Calculated properties

[r2SCAN] K₂B₄O₅(OH)₄·H₂O (P1̄): bulk modulus = 34 GPa
[r2SCAN+U] Cu₃Mn(SeO₃)₄ (P1̄): bulk modulus = 65 GPa
[r2SCAN] SrNiPdSi₂ (I4̄m2): bulk modulus = 92 GPa
[r2SCAN] SrMgPtGe2 (I-4m2): bulk modulus = 79 GPa
[r2SCAN] rubidium oxalate (Pbam): bulk modulus = 32 GPa
[r2SCAN] UFe₈Al₄ (I4/mmm): bulk modulus = 124 GPa
[r2SCAN] ordered CaIn₀.₅Al₀.₅ (Amm2): bulk modulus = 36 GPa
[r2SCAN] Sc₉Mg₃O₂ (P3̄m1): bulk modulus = 72 GPa